r²SCAN+U run on Y7Cu16TcO32 (space group C2) finished: theoretical energy band gap = 0.35 eV
r2SCAN meta-GGA run on HoIrSb (space group Pnma) finished: E_f = -1.02 eV atom⁻¹
r2SCAN meta-GGA run on NiHg2S (space group R3m) finished: atomic volume = 20.9 Å^3/atom
HSE06 hybrid DFT run on Nb2O3(CO3)2 (space group C2/m) finished: theoretical direct gap E_g^dir = 4.26 eV, theoretical band gap with SOC = 3.69 eV
HSE06 hybrid DFT run on Ba15Ir4O45Sc16 (space group C2/m) finished: theoretical energy band gap = 3.17 eV
r²SCAN+rVV10 run on BiMg2RbTe (space group Pnma) finished: magnetic moment per atom = 0.00 μB per atom
r2SCAN meta-GGA run on Nd4TeSe5 (space group I-4) (remark: 4f moments left out) finished: magnetic moment per atom = 0.00 μB per atom
HSE06 hybrid DFT run on SrHfO3 (space group Pnma) finished: magnetic moment per atom = 0.00 μB per atom